When tetragonal (P42/nmc) ZrO2 with Ge on 6.25% of the cation sites (clamped to the polar phase's (111) plane at +1% biaxial strain, in its own lowest orientation, one quasi-random Zr30Ge2O64 cell) is calculated with r2SCAN+rVV10, the average transverse effective charge Z*T of Ge is 3.88 e, the average transverse effective charge Z*T of Zr is 5.40 e and the average transverse effective charge Z*T of O is -2.65 e.